DFT results

formula  symmetry  system  theory  spin moment of thulium [μB]
rock-salt TmTe  Fm-3m  4f electrons in the valence  LDA+U  1.01